Simulation summary

Task: estimate the MS2 result for a sheet of CdI2 (-0.8% biaxial strain in its plane).
Answer: energy relative to the unstrained cell 0.882 meV/atom and mean in-plane stress, positive in tension -0.303 N/m